Calculated properties

LuNi3H (Pm-3m), (111) surface, no spin | DFT-r2SCAN | surface energy: 1.15 J m⁻²
Be3SiB2 (P4_2/nmc, tetragonal), (102) slab | DFT-r2SCAN | surface energy: 1.45 J m⁻²
Ag2Al2Te3S (C2, monoclinic), (11-1) slab | r²SCAN+rVV10 | surface energy: 0.46 J m⁻²
Ti3Sn (Pm-3n, cubic), (321) slab | DFT-r2SCAN | surface energy: 1.82 J m⁻²
Ti4MnGa3 (P4/mmm, tetragonal), (210) slab | DFT-r2SCAN | surface energy: 1.87 J m⁻²
ZnInSbTe (P3m1), (0001) surface | r²SCAN+rVV10 | surface energy: 0.26 J m⁻²
Ag2NbSbO6 (C2/m, monoclinic), (101) slab | DFT-r2SCAN | surface energy: 0.79 J m⁻²
Ni3Pd4Ga (Im-3m), (321) surface, no spin | DFT-PBEsol | surface energy: 1.97 J m⁻²
V6InGa (P4/mmm, tetragonal), (100) slab | DFT-r2SCAN (remark: may be polar) | surface energy: 2.18 J m⁻²
Ca4MgPdSi2 (I4/mcm, tetragonal), (101) slab | DFT-PBEsol | surface energy: 0.97 J m⁻²
HgSnAs2 (I-42d, tetragonal), (001) slab | r²SCAN+rVV10 | surface energy: 0.65 J m⁻²
monoclinic chromium(II) sulfide, (11-1) slab | DFT-r2SCAN (remark: perhaps lowered by a distortion) | surface energy: 0.79 J m⁻²
hollandite-type KRu4O8, (110) slab | DFT-r2SCAN | surface energy: 1.09 J m⁻²
Mo2MnB2 (P4/mbm, tetragonal), (310) slab | r²SCAN+rVV10 | surface energy: 3.55 J m⁻²
ScTiFe3Si (P6_3mc, hexagonal), (11-22) slab | DFT-r2SCAN | surface energy: 2.20 J m⁻²
CrSn (R3, rhombohedral), (10-11) slab | DFT-r2SCAN | surface energy: 0.64 J m⁻²
iron mononitride (P6_3mc, hexagonal), (21-30) slab | DFT-r2SCAN | surface energy: 1.69 J m⁻²
Ti2V3N5 (C2/m, monoclinic), (40-3) slab | DFT-r2SCAN | surface energy: 1.50 J m⁻²
Rh2NbAl (P4/mmm, tetragonal), (101) slab | DFT-r2SCAN | surface energy: 2.67 J m⁻²
Ba6SrI14 (R-3, rhombohedral), (0001) slab | DFT-r2SCAN | surface energy: 0.14 J m⁻²
Cs2AgScF6 (Fm-3m, cubic), (111) slab | DFT-r2SCAN (remark: may be polar) | surface energy: 0.65 J m⁻²
Fe3AlC (R-3m, rhombohedral), (0001) slab | DFT-r2SCAN | surface energy: 2.36 J m⁻²
WMoS8 (Pc, monoclinic), (20-1) slab | r²SCAN+D4 (remark: may be polar) | surface energy: 0.58 J m⁻²
Nb4Mn6CoSi (P-3m1, trigonal), (11-20) slab, nonmagnetic calculation | DFT-PBEsol | surface energy: 3.20 J m⁻²